Calculated properties

Task: estimate the r2SCAN+rVV10 result for polar orthorhombic (Pca21) Hf0.5Zr0.5O2 with Y on 6.25% of the cation sites and compensating vacancies on 1.56% of the O sites (clamped to the polar phase's (001) plane at +1% biaxial strain, in its own lowest orientation, one quasi-random Hf15Zr15Y2O63 cell).
Answer: average volume per cation 34.13 Å³ and mean biaxial stress (tension positive) 2.4 GPa

Task: estimate the RPBE//rev-vdW-DF2 result for the reaction SiCl2I2* → SiClI2* + Cl* on Ni/Si-terminated NiSi(111) (remark: a lower path, on which other bonds change too, may exist; only an estimate, as no saddle converged; the reactant is unbound in this method, so this means little).
Answer: activation energy from the adsorbed reactant 0.73 eV

Task: estimate the optB88-vdW//r2SCAN+rVV10 result for the reaction [C2H3O2]* + Ru(EtCp)2 → EtCp* + [C2H3O2]Ru(EtCp)* (Ru(EtCp)2 = bis(ethylcyclopentadienyl)ruthenium) at a full inhibitor layer of acetic acid (bound by AcOH + OH* → C2H3O2* + H2O; 5.6 per nm²), less one molecule per cell, on Cu2O(100) slab with 5.6 bridge-bonded OH per nm² (native Cu oxide model) (1.43 nm² supercell) (remark: not checked against measurements; from a constrained structure, not a true saddle; the constraint may raise the top).
Answer: transition-state energy relative to the separated reactants 2.61 eV and E_a from the adsorbed state 3.55 eV

Q: What does CCSD(T)//ωB97X-D3(BJ) give for the gas-phase dissociative electron attachment e⁻ + AlMe2(iBu) → AlMe(iBu)⁻ + CH3 (remark: not checked against measurements)?
A: The E_th (thermochemical, 0 K) is 2.46 eV.

Task: estimate the DD-r2SCAN + one-dimensional multiphonon theory with HSE06 coupling result for a P_{Si}-V_{O} pair in low quartz (SiO2) (total magnetic moment 1 μB for q = 0 and 0 μB for q = -1, metastable configuration at q = -1) (remark: such values missed their lab check badly, and real capture can be far faster).
Answer: σ_n (direct multiphonon, 300 K, q = 0) 1.7e-16 cm²

Task: estimate the DFT (r2SCAN) result for Cr migration by the vacancy mechanism in CuAl2 in I4/mcm (on Al's site, paired with a vacancy of Al).
Answer: QTAIM charge of Cr in the ground-state configuration 0.61 e, m_Cr, lowest-energy state 3.65 Bohr magnetons, ΔV_rel (ground state) -7.9 Å³, shortest Cr-Al distance in the lowest-energy state 2.82 Å and shortest Cr-Cu distance in the lowest-energy state 2.95 Å

Q: What does PBEsol + Kubo-Greenwood give for a random distribution of O on the N sublattice of Mo2N in I4_1/amd, No. 141 (9% of N sites, equivalent to 3.1 per 100 total lattice sites, no thermal vibrations, isotropic average) (remark: not checked against measurements; the extrapolation to zero broadening is over 20% unsure; may be somewhat high, as the method gives the perfect crystal a resistivity too; the perfect host distorts too; even the perfect host changes shape in PBEsol, so it may not keep this structure)?
A: The residual (zero-temperature) resistivity is 21.6 uOhm cm and the concentration-normalised residual resistivity of the defects is 6.9 μΩ cm per % of sites.

Q: What does LC-ωPBE-D3(BJ)/SMD//B3LYP-D4 give for the aqueous cleavage of the Si-O bond of SiH2(SiH3)-OH (a cluster model of silicon) by HF with H3O⁺ (explicit solvation by 3 extra waters, 1 molar etchant in preassociated form, associative channel) (remark: this method missed its lab check)?
A: The ΔG(separated reactants → reactant complex) at 25 °C is 28.4 kJ/mol, the free energy of activation from the separated reactants to the first transition state at 25 °C (Si–F bond formation with 2 hydrogen transfers) is 45.9 kJ/mol, the Gibbs free energy change for forming the intermediate adduct from the separated reactants at 25 °C is 15.7 kJ/mol and the Gibbs free energy change from the separated reactants to the product complex at 25 °C is 5.6 kJ/mol.

Task: estimate the DFT-PBEsol result for monoclinic HfO2, space group P21/c, with Si substituted on 6.25% of the cation sublattice (Hf30Si2O64 SQS supercell, one configuration, matched to the polar phase's (111) plane at +1% biaxial strain, own lowest-energy orientation) (remark: not checked against measurements; the monoclinic phase is strongly distorted).
Answer: ΔE vs. polar Pca21 film 13.7 meV per formula unit

Task: estimate the ωB97M-V without VV10//ωB97X-D3(BJ) result for gaseous BCl2(OH2) (name: aquadichloroboron).
Answer: magnitude of the dipole moment 4.48 D

Task: estimate the HSE06//r2SCAN+rVV10 result for the removal of one surface atom as SiF3(g) on 4H-SiC(0001), with one H on each top Si atom, after adsorbing 6.1 HF per nm² (0.98 nm² surface cell) (remark: not checked against measurements; a rebuilt layer, which a real surface needn't reach; an upper bound; on the hexagonally stacked one of this polytype's two terraces).
Answer: ΔE_rem (minimum over sites found, any ligands supplied by the surface) 3.06 eV

Q: What does r2SCAN+rVV10 give for polar orthorhombic (Pca21) ZrO2 ((011) film, -3% biaxial strain, single domain, axis 1 = long axis, axis 3 ∥ P (fluorite reference)) (remark: not checked against measurements)?
A: The piezoelectric modulus e33 is -2.23 C/m2, the piezoelectric modulus e31 is -0.85 C/m2, the piezoelectric modulus e32 is -1.75 C/m2, the piezoelectric modulus e15 is 0.01 C/m2 and the piezoelectric modulus e24 is 0.96 C/m2.